Computed values

Task: estimate the r2SCAN meta-GGA result for Sr2GeO2S2 in C2/m.
Answer: atomic volume 18.5 Å³ per atom

Task: estimate the r2SCAN0 result for orthorhombic Cd₃MgSe₂Te₂ in Cmm2 (remark: doubtful).
Answer: imaginary part of the refractive index at 589 nm 0.000

Task: estimate the HSE06 hybrid DFT result for orthorhombic CoFeO₄ in Imm2 (remark: doubtful).
Answer: E_form -1.00 eV atom⁻¹

Q: What does r2SCAN meta-GGA give for monoclinic Ni₅Fe₅Co₂ in C2/m?
A: The density is 8.563 g cm⁻³, the mean nearest-neighbour (NN) spacing is 2.448 Å, the a is 11.00 Å, the unit-cell edge length b is 3.621 Å, the lattice parameter c is 7.627 Å and the lattice angle β of the conventional cell is 118.1 deg.

Task: estimate the MACE-MPA-0 (machine-learned potential) result for Ni3Si in Fm-3m.
Answer: E_form -0.36 eV atom⁻¹
In experiments on Ni3Si (Pm-3m), the formation enthalpy is -149 kJ/mol (298 K).

Q: What does DFT (PBEsol) give for SrLa2TiO6 in R-3?
A: The C13 is 40.94 GPa, the C33 is 168.3 GPa, the C44 is 35.29 GPa, the Poisson's ratio (Hill) is 0.301, the polycrystalline longitudinal sound velocity is 5.369 km/s and the transverse sound velocity vt of the polycrystalline aggregate is 2.864 km/s.

Task: estimate the HSE06+D3 result for orthorhombic N₃I in Cmc2₁ (at 4 gigapascals).
Answer: calculated energy band gap 2.48 eV

Q: What does HSE06 hybrid DFT give for tetragonal Cu₄SrGe₃ in P4/mmm?
A: The average DOS within approximately ±0.2 eV of the Fermi level is 0.305 states/eV per atom.

Q: What does SevenNet-l3i5 (machine-learned potential) give for monoclinic Sn₄Au₂PdCo in C2/m?
A: The bulk modulus B is 90 GPa.

Q: What does DFT (PBEsol) give for orthorhombic PtAgNi in Imma (at 4.5 gigapascals)?
A: The a is 5.162 Å, the unit-cell edge length b is 4.800 Å, the lattice parameter c is 6.746 Å, the density is 14.37 g cm⁻³, the mean nearest-neighbour (NN) spacing is 2.515 Å and the average distance from the Ag site to its 6 nearest neighbors is 2.486 Å.

Q: What does DFT (PBEsol) give for rhombohedral Tl₃SO₃F₃ in R3?
A: The threshold energy for strong absorption (10 per micrometer) is 1.969 eV, the reflectance at 589 nm is 16.26 %, the index of refraction at 589 nm is 2.086, the imaginary part of the refractive index at 589 nm is 0.664, the index of refraction at 193 nm is 1.968 and the imaginary part of the refractive index at 193 nm is 0.941.

Q: What does EAM (force field) give for tetragonal Pt₃Co in I4/mmm?
A: The lowest q = 0 optical phonon frequency ν_opt (minus sign if imaginary) is 105.1 cm⁻¹.